Within DD-PBE0 on HSE06 geometries, O-site Se (Se_O) in monoclinic ZrO2 (P2_1/c) (charge +1, spin 1/2, on the O site with 3 Zr at a mean 2.09 Å, about C1 symmetry, nucleus: Zr with 6 O at 2.05 to 2.28 Å and 1 Se at 2.54 Å, 2.54 Å from the atom with the most spin) (remark: this charge is never the stable one) is found to have a C_Q(⁹¹Zr) of 32.2 MHz and a N↑ − N↓ in the atom's Voronoi cell of 0.029 electrons.